Calculated properties

HfNb2MoC4 (C2/m)
functional: MACE-MPA-0 (machine-learned potential)
formation energy per atom: -0.53 eV atom⁻¹

Hf4NiGe (I422)
functional: optB86b-vdW
remark: doubtful: it includes the strain energy of another functional's geometry
formation energy per atom: -0.46 eV atom⁻¹

In4HgSe3 (Pmn2_1)
functional: PET-OMat-S (machine-learned potential)
formation energy per atom: -0.33 eV atom⁻¹

ScCu2Al3 (P6/mmm)
functional: r2SCAN+SOC
remark: doubtful: it includes the strain energy of another functional's geometry
formation energy per atom: -0.39 eV atom⁻¹

Sn3CdS4 (Pm-3m)
functional: BLYP
formation energy per atom: -0.48 eV atom⁻¹

Mg2Zn8Se2Te3S5 (Pm)
functional: LDA
remark: doubtful: it includes the strain energy of another functional's geometry
formation energy per atom: -0.77 eV atom⁻¹

LaPdIn4 (Cmcm)
functional: PET-OMat-S (machine-learned potential)
formation energy per atom: -0.55 eV atom⁻¹

Ga3Al5Sb8 (R3m)
functional: PBEsol
formation energy per atom: -0.12 eV atom⁻¹